Calculated properties

Within GGA-PBEsol, gold replacing copper in NiCu2Al3 [P4/mmm, No. 123] (1 in 8) is found to have a DOS within ~0.4 eV of EF of 0.243 states/eV per atom.
Aluminum replacing zinc in Ti4ZnN3 [P63/mmc, No. 194] (25% Al) was studied in r²SCAN, where its DOS within ~0.4 eV of EF equals 0.406 states/eV per atom.
A neutral Ba vacancy in LiBa2PtO6 [Fm-3m] (40-atom cell) was studied in r2SCAN-L, where its DOS within ~0.4 eV of EF equals 0.841 states/eV per atom.
Ge substituting for Si in Hf4SiN2 [Cmcm] (1 in 4) was studied in GGA-PBEsol, where its DOS within ~0.4 eV of EF equals 0.372 states/eV per atom.
Aluminum replacing iron in Fe2Co3Pt3 [Pmmm, No. 47] (1 in 8) was studied in r²SCAN, where its DOS within ~0.4 eV of EF equals 0.602 states/eV per atom, its spin polarization around the Fermi energy equals -57.43 %, its net spin magnetic moment per cell equals 48.96 Bohr magnetons and its maximum atom-resolved spin moment equals 3.309 Bohr magnetons.
Within GGA-PBEsol, a neutral Nb-on-Ga antisite in Nb2GaC [R-3m] (28-atom cell) is found to have a DOS within ~0.4 eV of EF of 0.421 states/eV per atom.
Mn substituting for Pd (site 2 of 3) in Pd3Bi2S2 [C2/m] (1 in 12) was studied in HSE, where its DOS within ~0.4 eV of EF equals 0.260 states/eV per atom, its spin polarization around the Fermi energy equals -5.56 %, its net spin magnetic moment per cell equals 3.718 Bohr magnetons and its maximum atom-resolved spin moment equals 3.921 Bohr magnetons.
In substituting for Ag (site 2 of 3) in Pd3Ag5 [Cmmm] (1 in 20) was studied in MS-PBEl, where its DOS within ~0.4 eV of EF equals 0.390 states/eV per atom.
Within HSE, antimony replacing bismuth (site 2 of 2) in MgFeBi2O6 [R3, No. 146] (1 in 8) is found to have a DOS within ~0.4 eV of EF of 0.076 states/eV per atom, a spin polarization around the Fermi energy of 99.78 %, a net spin magnetic moment per cell of 18 Bohr magnetons and a maximum atom-resolved spin moment of 4.099 Bohr magnetons.
Within optB88-vdW, a neutral Se-on-Te antisite (site 1 of 4) in Hf3Zr2Se6Te4 [P3m1] (45-atom cell) is found to have a DOS within ~0.4 eV of EF of 0.224 states/eV per atom.
Within HSE, tellurium replacing lead in PbO2 [Pnma, No. 62] (1 in 8) is found to have a DOS within ~0.4 eV of EF of 0.091 states/eV per atom.
Antimony replacing molybdenum in TaMoN [P4/nmm, No. 129] (6.25% Sb) was studied in HSE, where its DOS within ~0.4 eV of EF equals 0.197 states/eV per atom.
Within GGA-PBEsol, a neutral magnesium vacancy in MgRuO4 [Pnc2, No. 30] (24-atom cell) is found to have a DOS within ~0.4 eV of EF of 0.473 states/eV per atom.
Within GGA-PBEsol, Cu9ZnGa2 [P4/mmm, No. 123] is found to have a DOS within ~0.4 eV of EF of 0.290 states/eV per atom.
A neutral silicon vacancy (6-fold site) in HfIr6Si4 [P-6m2, No. 187] (33-atom cell) was studied in HSE, where its DOS within ~0.4 eV of EF equals 0.260 states/eV per atom.
Within OFR2, titanium replacing zirconium in ScZrPd6 [P4/mmm, No. 123] (1 in 4) (remark: doubtful) is found to have a DOS within ~0.4 eV of EF of 0.392 states/eV per atom.